Computed values

According to PET-MAD-S 1.6+D3(BJ) (machine-learned potential), Be2FrBO3F2 (R32, #155) (+2% biaxial strain in the (0001) plane) has a mean atomic volume of 14.3 Å^3/atom.